Computed values

thermal ALD of RuSi on Ru/Si-terminated CsCl-type RuSi(110) from RuCp2, then SiHCl3, then H2, doses: 10 Pa for 2 s then 100 Pa for 10 s then 100 Pa for 10 s, with 5 s purges / a mean-field microkinetic model on r2SCAN+rVV10//rev-vdW-DF2 (worse than guessing on published processes) (remark: this model missed its lab check; growth from the precursor alone may be false; the model has no sink for the precursor's carbon, so any that stays limits growth; some by-products' volatility is assumed; a dose's limit may be the assumed depth at some temperatures) / lower limit of the ALD temperature window (scanned from 50 to 400 °C): 400 °C
S on Sn's site in free-standing monolayer SnS (puckered) / r2SCAN+rVV10 with spin–orbit coupling (remark: the same atoms are lower as another defect; such values missed their lab check) / (2+/0) transition level above the valence band: -0.06 eV / (2+/0) transition level below the conduction band: 1.84 eV / vacuum-referenced (+2/0) charge transition level: -5.02 eV
substitutional nitrogen impurity (N_O) in amorphous In-Ga-Zn-O of composition In:Ga:Zn = 2:3:1, on a host O site, original nearest neighbours Ga (1.83 Å), Ga (1.87 Å) and In (2.16 Å) / HISS (remark: a learned potential made the glass; not checked against measurements, and a related check on crystals missed; a single hole may be bound too weakly; one site in one model) / correlation energy U including structural relaxation: 0.10 eV
bond cleavage in CH2CCH2* yielding CH2CCH* + H* on ε-TaN(10-11) terminated by N atoms / rev-vdW-DF2 (remark: this method missed its lab check) / activation energy (E_a) relative to the adsorbed reactant state: 0.45 eV / energy of the activated complex relative to the reactant in the gas phase: -2.99 eV
the gas-phase dissociative ionization e⁻ + RuCpCl(CO)2 → RuCp(CO)2 + Cl⁺ + 2 e⁻ / B2GP-PLYP-D3(BJ)//ωB97X-D3(BJ) (remark: not checked against measurements) / reaction threshold energy from thermochemistry at 0 K: 16.22 eV
gallium phosphide (GaP) [F-43m, #216], Si_Ga at the (110) APB, laterally displaced from the ideal structure, net charge +1 e (e > 0) / HSE06 on r2SCAN geometries (VASP) (remark: not checked against measurements; the reference site may not be converged) / segregation energy at the site closest to the fault plane (negative = bound): -0.150 eV
pair of neutral Ti and Ta atoms in vacuum, most stable electronic state found / scalar-relativistic r2SCAN / highest occupied one-electron energy level at an internuclear separation of 1.3 Å: -3.08 eV / highest occupied one-electron energy level at an internuclear separation of 1.4 Å: -2.61 eV / highest occupied one-electron energy level at an internuclear separation of 1.5 Å: -3.10 eV / highest occupied one-electron energy level at an internuclear separation of 1.6 Å: -3.37 eV / highest occupied one-electron energy level at an internuclear separation of 1.8 Å: -3.35 eV / highest occupied one-electron energy level at an internuclear separation of 2 Å: -3.14 eV
indium gallium zinc oxide (InGaZnO4) [P2/m, #10], Sn_In-V_O complex, cation-ordered cell, In site with 6 O neighbours (mean In–O 2.19 Å), O site with 1 Ga + 3 In neighbours (mean 2.15 Å), total moment 0 μB at q = +3 and 1 μB at q = +2, metastable configuration at q = +2 / DD-r2SCAN (remark: one charge is never the lowest (negative U); the pair isn't bound at some charges; one vibration describes it poorly; such values missed their lab check) / dimensionless Huang–Rhys coupling constant S for the defect relaxing in charge state +3 from its charge +2 geometry: 53 / 1D effective phonon energy ħΩ, charge +3, +3/+2 CCD: 21 meV / 1D effective phonon energy ħΩ, charge +2, +3/+2 CCD: 19 meV / emission bandwidth at 0 K for hole capture by a center of charge +2: 0.40 eV